{"formula": "Ir(111), with a quarter layer of O in fcc hollows (2×2)", "case": "Br atom (bonded to Ir of the surface; one of 2 alike) of reacted Br2 (split into 2 × Br (on Ir)), coverage 0.98 per nm²", "xc": "r2SCAN ΔSCF on r2SCAN+rVV10 geometries", "remark": "not checked against measurements; other products may be lower", "Br 3d5/2 core-level shift (CLS) in binding energy from Br bonded to Br in the free Br2 molecule, after addition of the adsorbate-free work function [eV]": -4.46, "bromine 3d5/2 binding energy shift excluding final-state relaxation (measured from Br bonded to one neighbouring Br in Br2 vapour, aligned to the vacuum level by adding the adsorbate-free work function) [eV]": -1.05, "core-hole screening component of the Br 3d5/2 XPS shift relative to Br-bonded Br in gaseous Br2 after adding the work function of the surface without the adsorbate [eV]": -3.41}
{"formula": "polar orthorhombic Hf0.5Zr0.5O2 (space group 29) with cation-site La at 6.25% and compensating O vacancies on 1.56% of the O sublattice", "case": "(111) film at -2% biaxial strain, one quasi-random Hf15Zr15La2O63 cell, uniform polarization reversal through the tetragonal structure", "xc": "r2SCAN+rVV10", "remark": "this method missed its lab check; real films switch at far lower fields", "theoretical intrinsic coercivity from the steepest slope of the polarization-reversal path, forward [MV/cm]": 6.9, "intrinsic coercive field from max. dE/dP along the path, backward switching [MV/cm]": 4.1}